DFT results

[HSE06] Hf1 S4 Sn1 (P-3m1, no. 164), constrained to the HfSnSe4 lattice: computed band gap = 2.0 eV